Calculated properties

H-covered Si(001)-2×1, reaction GeH4(g) + H* → GeH3* + H2(g) (exchange with a surface group; the molecule's Ge atom gives one of its own H atoms to the leaving group, and takes the surface's) at a surface Ge atom next to Si, 2.36 nm² cell / RPBE//r2SCAN+rVV10 (remark: not checked against measurements) / adsorption energy before reaction (negative if bound): 0.18 eV / reaction energy (from the separated reactants to the separated products): -0.22 eV / reaction energy (from the separated reactants to the adsorbed products, before desorption): -0.23 eV / desorption energy of the gaseous product: 0.00 eV
a-SiO₂ (1.4 free OH nm⁻²), etch step (*O)3SiF + HCl(g) → (*O)2SiClF + *OH (HCl breaking the Si-O back bond), Si center, neighbors before reaction F (1.58 Å), O (1.62 Å), O (1.64 Å) and O (1.66 Å), scission of the 1.66 Å bond, 1.45 nm² cell / RPBE//r2SCAN+rVV10 (remark: not checked against measurements; one patch of a glass that a learned potential made; one site of one small amorphous model; the surface is metastable, as it has a lower form) / adsorption energy before reaction (negative if bound): 0.01 eV / reaction energy (from the separated reactants to the product): -0.38 eV / reaction energy (from the separated reactants to the product, at the best site found): -0.66 eV
hydroxylated monoclinic HfO2(-111), with 2.3 terminal OH and 2.3 bridging OH per nm², reaction O-Hf(NEtMe)3* + O3 → O-Hf(NEtMe)2(NMeCHMe-OOOH)* (oxidant's insertion; following O-H* + Hf(NEtMe)4 → O-Hf(NEtMe)3* + HNEtMe; the grafted Hf is bonded to two O of the surface), 1.31 nm² cell / RPBE//r2SCAN+rVV10 (remark: not checked against measurements; an electron probably moves on adsorption; its electronic state is in doubt; other bonds change too; the surface has already gained unpaired spins) / adsorption energy before reaction (negative if bound): -0.60 eV
H-passivated Ge(110), reaction GeH2(g) + H* → GeH3* (insertion in a surface bond) at a surface Ge atom, in-plane supercell area 1.36 nm² / r2SCAN+rVV10 (remark: not checked against measurements) / adsorption energy before reaction (negative if bound): -1.01 eV / reaction energy (from the separated reactants to the product): -2.35 eV
hydrogen-passivated (2×1) reconstruction of the silicon (001) surface, outside the reaction site, reaction AsH3(g) → AsH2* + H* (dissociative adsorption) at the two atoms of one dimer (bare Si and bare Si), in-plane supercell area 2.36 nm² / HSE06-D3(BJ)//r2SCAN+rVV10 with a ωB97M-V cluster correction (remark: not checked against measurements) / adsorption energy before reaction (negative if bound): -0.89 eV / reaction energy (from the separated reactants to the product): -2.71 eV
clean AlN(0001̄)-(2×2) surface with Al adatoms, reaction H2(g) → H* + H* (dissociative adsorption; H goes to the Al adatom and H to the N rest atom) at an adatom and the nearest rest atom (bare Al and bare N), in-plane supercell area 1.00 nm² / HSE06-D3(BJ)//r2SCAN+rVV10 (remark: not checked against measurements) / adsorption energy before reaction (negative if bound): -0.25 eV / reaction energy (from the separated reactants to the product): -2.73 eV
H-covered 3C-SiC(001)-2×1, reaction CH3(g) + H* → CH4(g) (abstraction by a radical) at a surface Si atom, in-plane supercell area 1.52 nm² / rev-vdW-DF2//r2SCAN+rVV10 (remark: not checked against measurements) / adsorption energy before reaction (negative if bound): -0.15 eV / reaction energy (from the separated reactants to the separated products): -1.09 eV / reaction energy (from the separated reactants to the adsorbed products, before desorption): -1.19 eV / desorption energy of the gaseous product: 0.10 eV
β-Si₃N₄(0001) surface with 6.0 NH₂/nm² and 6.0 NH/nm², reaction N-SiCl3* + N2H4 → N-SiCl2(NHNH2)* + HCl (co-reactant's ligand exchange; following N-H* + SiCl4 → N-SiCl3* + HCl; the grafted Si is bonded to one NH of the surface), in-plane supercell area 1.50 nm² / RPBE//r2SCAN+rVV10 (remark: not checked against measurements) / adsorption energy before reaction (negative if bound): 0.14 eV / reaction energy (from the separated reactants to the separated products, at the best site found): 0.42 eV
H-covered In0.25Ga0.75N(0001), reaction Mg(C5H5)2(g) + H* → MgC5H5* + C5H6(g) (exchange with a surface group; the molecule's C atom bonds to the surface group's H atom, and the rest of the molecule stays on the surface) at a surface Ga atom, H on three top atoms in four, 1.11 nm² cell / ωB97M-V//r2SCAN+rVV10 (remark: not checked against measurements; one random arrangement of the alloy) / adsorption energy before reaction (negative if bound): -1.11 eV / reaction energy (from the separated reactants to the separated products): 0.54 eV / reaction energy (from the separated reactants to the adsorbed products, before desorption): -0.37 eV / desorption energy of the gaseous product: 0.91 eV
hydroxylated (010) surface of β-Ga₂O₃ with terminal and bridging OH densities of 5.8 and 5.8 nm⁻², respectively, reaction O-GaEt2* + H2O → O-GaEt(OH)* + C2H6 (co-reactant's ligand exchange; following O-H* + GaEt3 → O-GaEt2* + C2H6; the grafted Ga is bonded to one O and one OH of the surface), in-plane supercell area 1.37 nm² / HSE06-D3(BJ)//r2SCAN+rVV10 (remark: not checked against measurements) / adsorption energy before reaction (negative if bound): -0.77 eV / reaction energy (from the separated reactants to the separated products): -1.03 eV / reaction energy (from the separated reactants to the separated products, at the best site found): -1.62 eV / reaction energy (from the separated reactants to the adsorbed products, before desorption): -1.22 eV / desorption energy of the gaseous product: 0.19 eV
unpassivated Cu(111) surface, reaction RuCp2 → Ru(C5H5)* + C5H5* (dissociative adsorption), in-plane supercell area 0.88 nm² / RPBE//r2SCAN+rVV10 (remark: not checked against measurements) / adsorption energy before reaction (negative if bound): 0.45 eV / reaction energy (from the separated reactants to the product): 2.41 eV / reaction energy (from the separated reactants to the product, at the best site found): 1.83 eV
bare wurtzite ZnO(10-10), ligand transfer O* + Htfac → O-H* + tfac* (tfac = trifluoroacetylacetonate), which hands tfac to a top Zn atom (originally bonded to 3 O), 1.34 nm² cell / rev-vdW-DF2//r2SCAN+rVV10 (remark: not checked against measurements) / adsorption energy before reaction (negative if bound): -1.10 eV / reaction energy (from the separated reactants to the product): -1.73 eV / reaction energy (from the separated reactants to the product, in the surface's lowest form found): -2.06 eV